Computed values

| formula | space group | system | method | result |
|---|---|---|---|---|
| AlGe5 | R-3m | - | r2SCAN | volumetric mass density 4.75 g/cm^3; ΔE vs. competing phases 61 meV atom⁻¹; E_coh 3.77 eV per atom; electronic density of states at the Fermi level N(EF) 0.11 per eV per atom |
| La2FeTe4 | I4/mmm | - | r2SCAN+rVV10 | volumetric mass density 6.92 g/cm^3; ΔE vs. competing phases 87 meV atom⁻¹; E_coh 4.66 eV per atom; electronic density of states at the Fermi level N(EF) 0.28 per eV per atom |
| SnMo2O6 | P2_1/c | - | r2SCAN+U+rVV10 | volumetric mass density 6.44 g/cm^3; ΔE vs. competing phases 4 meV atom⁻¹; electronic density of states at the Fermi level N(EF) 0.06 per eV per atom |
| ordered In0.5Ga0.5Sb2 | Pm | - | r2SCAN+rVV10 | volumetric mass density 5.97 g/cm^3; ΔE vs. competing phases 30 meV atom⁻¹; E_coh 2.92 eV per atom; electronic density of states at the Fermi level N(EF) 0.03 per eV per atom |
| Mo3Cr | Pm-3n | - | r2SCAN | volumetric mass density 9.48 g/cm^3; E_coh 4.93 eV per atom; electronic density of states at the Fermi level N(EF) 0.639 per eV per atom |
| Ni2Au2Se5 | P21/c | - | r2SCAN+rVV10 | volumetric mass density 8.28 g/cm^3; ΔE vs. competing phases 38 meV atom⁻¹; E_coh 3.65 eV per atom; electronic density of states at the Fermi level N(EF) 0.28 per eV per atom |
| TcAg2Zn | P4/nmm | no spin | r2SCAN | volumetric mass density 10.03 g/cm^3; E_coh 3.40 eV per atom; electronic density of states at the Fermi level N(EF) 0.358 per eV per atom |
| K6MgSi8 | I-42m | - | r2SCAN | volumetric mass density 1.67 g/cm^3; ΔE vs. competing phases 135 meV atom⁻¹; E_coh 2.95 eV per atom |
| BaYCuO3 | Pnma | - | r2SCAN | volumetric mass density 5.60 g/cm^3; ΔE vs. competing phases 74 meV atom⁻¹; E_coh 5.74 eV per atom |
| Ag4RuO5 | P-1 | - | r2SCAN | volumetric mass density 7.08 g/cm^3; ΔE vs. competing phases -4 meV atom⁻¹; E_coh 3.68 eV per atom |
| SbB2CO6 | P2_1/c | - | r2SCAN+rVV10 | volumetric mass density 2.66 g/cm^3; ΔE vs. competing phases 135 meV atom⁻¹; E_coh 5.87 eV per atom |
| Ga7B3 | C2/m | - | r2SCAN | volumetric mass density 5.17 g/cm^3; ΔE vs. competing phases 78 meV atom⁻¹; E_coh 3.77 eV per atom; electronic density of states at the Fermi level N(EF) 0.16 per eV per atom |